Simulation summary

We ran HSE06 on r²SCAN geometries on a Zn atom (bonded to 4 O; 3.24 Å from the defect) at an O vacancy holding two H (charge 0; as two H on metals; the missing O was bonded to 1 Ga and 3 Zn; nearest metals Ga at 1.8 Å, Zn at 2.1 Å, Zn at 2.2 Å, Zn at 3.1 Å and Zn at 3.2 Å) in amorphous oxide of Ga and Zn in the atomic ratio 1:2 (remark: such values missed their lab check; a learned potential made the glass; includes a lasting rearrangement of the glass) and found that its quadrupole coupling C_Q of ⁶⁷Zn is 38.2 MHz.
When a Zn atom (bonded to 4 O; to 5 O without the defect; 3.43 Å from the defect) at an O vacancy holding one H (charge +1; as H on metal; the missing O was bonded to 2 In and 1 Zn; nearest metals Zn at 2.0 Å, In at 2.1 Å, In at 2.5 Å, Zn at 2.8 Å and Zn at 3.2 Å) in amorphous oxide of In and Zn in the atomic ratio 1:5 is calculated with r2SCAN (remark: such values missed their lab check; a learned potential made the glass; the sign means little, as η is near 1), the quadrupole coupling C_Q of ⁶⁷Zn is -16.1 MHz and the field-gradient asymmetry η is 0.93.
When a Zn atom (bonded to 4 O; 2.56 Å from the defect) at interstitial H (charge -1; as a hydroxyl; nearest metals Zn at 2.4 Å, Zn at 2.6 Å, Zn at 2.7 Å, Zn at 2.7 Å and Zn at 2.7 Å) in amorphous Ga-Zn oxide (Ga:Zn = 1:5) is calculated with r2SCAN (remark: such values missed their lab check; a learned potential made the glass; metals trap two of the electrons, and in HSE06 such forms are almost never as stable as charge +1; includes a lasting rearrangement of the glass), the quadrupole coupling C_Q of ⁶⁷Zn is 21.9 MHz and the field-gradient asymmetry η is 0.79.
When a Zn atom (bonded to 4 O; 3.07 Å from the defect) at interstitial H (charge -1; as a hydroxyl; nearest metals Zn at 2.7 Å, In at 2.7 Å, Zn at 2.8 Å, Zn at 3.1 Å and Zn at 3.1 Å) in amorphous oxide of In and Zn in the atomic ratio 1:2 is calculated with HSE06 on r²SCAN geometries (remark: such values missed their lab check; a learned potential made the glass; it may ionize in a larger cell; metals trap two of the electrons, and in HSE06 such forms are almost never as stable as charge +1; includes a lasting rearrangement of the glass), the quadrupole coupling C_Q of ⁶⁷Zn is -28.9 MHz.
When a Zn atom (bonded to 4 O; 2.45 Å from the defect) at an O vacancy with one H 2.1 Å away (charge -1; as H on metal; the missing O was bonded to 1 Ga and 2 Zn; the metals nearest to the vacant site are Ga at 1.5 Å, Zn at 1.6 Å, Zn at 1.9 Å, Ga at 3.3 Å and Zn at 3.4 Å) in In-Ga-Zn oxide (amorphous, 1:1:4 metal atomic ratio) is calculated with LAK on r²SCAN geometries (remark: such values missed their lab check; a learned potential made the glass; it may ionize in a larger cell; metals trap two of the electrons, and in HSE06 such forms are almost never as stable as charge +1), the quadrupole coupling C_Q of ⁶⁷Zn is -23.7 MHz.
When a Zn atom (bonded to 3 O; to 4 O without the defect; 2.16 Å from the defect) at an O vacancy with one H 4.0 Å away (charge -1; as H on metal; the missing O was bonded to 1 In, 1 Ga and 1 Zn; the metals nearest to the vacant site are Ga at 1.4 Å, In at 1.7 Å, Zn at 2.2 Å, Zn at 3.3 Å and In at 3.5 Å) in amorphous InGaZnO4 is calculated with r2SCAN (remark: such values missed their lab check; a learned potential made the glass; metals trap two of the electrons, and in HSE06 such forms are almost never as stable as charge +1), the quadrupole coupling C_Q of ⁶⁷Zn is 50.3 MHz and the field-gradient asymmetry η is 0.60.
We ran r2SCAN on a Zn atom (bonded to 4 O; 3.28 Å from the defect) at an O vacancy (charge 0; the missing O was bonded to 2 Ga and 1 Zn; nearest metals Ga at 1.4 Å, Zn at 1.8 Å, Ga at 2.0 Å, Zn at 3.1 Å and Zn at 3.2 Å) in amorphous oxide of Ga and Zn in the atomic ratio 1:1 (remark: such values missed their lab check; a learned potential made the glass) and found that its quadrupole coupling C_Q of ⁶⁷Zn is -27.1 MHz and its field-gradient asymmetry η is 0.61.
When a Zn atom (bonded to 4 O; 3.56 Å from the defect) at an O vacancy holding one H (charge +1; as H on metal; the missing O was bonded to 2 In and 2 Zn; nearest metals Zn at 1.9 Å, Zn at 2.2 Å, In at 2.4 Å, In at 2.4 Å and Zn at 3.1 Å) in amorphous oxide of In and Zn in the atomic ratio 1:3 is calculated with r2SCAN (remark: such values missed their lab check; a learned potential made the glass), the quadrupole coupling C_Q of ⁶⁷Zn is -17.6 MHz and the field-gradient asymmetry η is 0.37.
When a Zn atom (bonded to 4 O at 1.94 to 2.17 Å) in In-Ga-Zn oxide (amorphous, 5:1:6 metal atomic ratio) (defect-free, quenched sample 7) is calculated with LAK on r²SCAN geometries (remark: such values missed their lab check; a learned potential made the glass; the sign means little, as η is near 1), the quadrupole coupling C_Q of ⁶⁷Zn is 25.5 MHz.
We ran r2SCAN on a Zn atom (bonded to 4 O; 3.28 Å from the defect) at an O vacancy (charge +2; the missing O was bonded to 2 Ga and 2 Zn; nearest metals Zn at 2.1 Å, Ga at 2.5 Å, Zn at 2.5 Å, Ga at 3.3 Å and Ga at 3.3 Å) in In-Ga-Zn oxide (amorphous, 1:3:6 metal atomic ratio) (remark: such values missed their lab check; a learned potential made the glass; includes a lasting rearrangement of the glass) and found that its quadrupole coupling C_Q of ⁶⁷Zn is 25.4 MHz and its field-gradient asymmetry η is 0.81.
When a Zn atom (bonded to 4 O; 3.05 Å from the defect) at an O vacancy (charge +2; the missing O was bonded to 1 In and 3 Zn; nearest metals In at 1.9 Å, Zn at 2.2 Å, Zn at 2.6 Å, Zn at 3.0 Å and Zn at 3.3 Å) in amorphous oxide of In and Zn in the atomic ratio 1:1 is calculated with LAK on r²SCAN geometries (remark: such values missed their lab check; a learned potential made the glass; includes a lasting rearrangement of the glass), the quadrupole coupling C_Q of ⁶⁷Zn is 51.5 MHz.
We ran r²SCAN with semicore states on a Zn atom (bonded to 4 O at 1.92 to 2.06 Å) in In-Ga-Zn oxide (amorphous, 2:1:2 metal atomic ratio) (defect-free, quenched sample 5) (remark: such values missed their lab check; a learned potential made the glass) and found that its quadrupole coupling C_Q of ⁶⁷Zn is -21.2 MHz.